Compound, Symmetry, System, Method, Remark, Result
cristobalite-like GeSe₂, No. 122, zinc dopant on a germanium site, DFT-HSE06, a further charge may be stable, highest stable charge 0.00 e; lowest stable charge -2 e
tungstenite (WS₂), No. 194, nickel dopant on a tungsten site, DD-RSH-CAM, this method missed its lab check, highest stable charge 0.00 e
rhombohedral BaTiO3, R3m, Ga on Ti's site, DD-RSH-CAM, the carriers may be the host's own; a charge may not be stable; this method missed its lab check, highest stable charge 1 e
2H-WSe₂, No. 194, copper dopant on a tungsten site, DD-RSH-CAM, this method missed its lab check, highest stable charge 0.00 e; lowest stable charge -2 e
ordered Hf₀.₅Zr₀.₅O₂, No. 2, "lithium at an interstitial site, ordered phase of the alloy", DD-RSH-CAM, a lower state may be missing; the carriers may be the host's own; a further charge may be stable; this method missed its lab check, highest stable charge 1 e; lowest stable charge 0.00 e
As₂Se₃, No. 12, hydrogen at an interstitial site, DFT-HSE06, a lower state may be missing; this method missed its lab check, highest stable charge 1 e; lowest stable charge -1 e
rhombohedral LaAlO₃, -, hydrogen dopant on an oxygen site, r2SCAN with HSE06 band edges, a further charge may be stable; this method missed its lab check, highest stable charge 1 e; lowest stable charge 0.00 e
ordered Ge₀.₂₅Si₀.₇₅, No. 115, "yttrium dopant on a germanium site, ordered phase of the alloy", DD-RSH-CAM, a further charge may be stable; this method missed its lab check, highest stable charge 0.00 e; lowest stable charge -1 e
cubic Y₂O₃, No. 206, platinum at an interstitial site, DD-RSH-CAM, a further charge may be stable; a lower state may be missing; this method missed its lab check, highest stable charge 4 e
alpha-quartz GeO₂, -, lithium at an interstitial site, DFT-HSE06, a lower state may be missing; a further charge may be stable; this method missed its lab check, highest stable charge 1 e; lowest stable charge 0.00 e
rhombohedral YOF, -, carbon dopant on an oxygen site, DFT-HSE06, a further charge may be stable, highest stable charge 6 e; lowest stable charge -2 e
ZnSe, -, boron at an interstitial site, r2SCAN with HSE06 band edges, a lower state may be missing, highest stable charge 3 e; lowest stable charge -1 e
rhombohedral GeTe, -, gold dopant on a germanium site, DD-RSH-CAM, this method missed its lab check, highest stable charge 0.00 e; lowest stable charge -1 e
zinc-blende SiC, -, strontium dopant on a carbon site, DD-RSH-CAM, a further charge may be stable, highest stable charge 4 e; lowest stable charge 0.00 e
Zn2SnO4, P4122, "Pb on Zn's site, on the 4c site with 4 O neighbours at a mean 1.99 Å", DFT-HSE06, a further charge may be stable, highest stable charge 2 e; lowest stable charge 0.00 e
Al₇BN₈, No. 8, "zirconium dopant on an aluminum site, alloy with ordered site occupancy, 4b crystallographic site with 4 adjacent nitrogen atoms, 1.90 Å away on average", r2SCAN with HSE06 band edges, this method missed its lab check, highest stable charge 1 e; lowest stable charge -1 e
WO₃, No. 14, "chlorine dopant on an oxygen site, site 4e (2 × W, mean bond length 1.97 Å)", DFT-HSE06, a further charge may be stable; this method missed its lab check, highest stable charge 1 e; lowest stable charge 0.00 e
Ge, -, substitutional lanthanum atom, DFT-HSE06, a further charge may be stable; this method missed its lab check, highest stable charge 1 e; lowest stable charge -1 e
monoclinic HfO₂, -, "nitrogen dopant on an oxygen site, Wyckoff position 4e, coordinated by 3 Hf and 1 O at an average distance of 2.19 Å", r2SCAN with HSE06 band edges, a further charge may be stable; a charge may not be stable; the carriers may be the host's own; this method missed its lab check, highest stable charge 5 e
ZnTe, -, tin dopant on a tellurium site, DD-RSH-CAM, a charge may not be stable, highest stable charge 2 e
MgO, -, antimony dopant on a magnesium site, DFT-HSE06, -, highest stable charge 3 e; lowest stable charge -1 e
YAl₃N₄, No. 8, "zinc dopant on an yttrium site, ordered phase of the alloy", DFT-HSE06, a further charge may be stable; not checked against measurements, highest stable charge 1 e; lowest stable charge -1 e
cubic diamond (C), -, substitutional magnesium atom, DD-RSH-CAM, -, highest stable charge 1 e; lowest stable charge -2 e
2H-MoS2, P63/mmc, Br on S's site, DFT-HSE06, this method missed its lab check, highest stable charge 1 e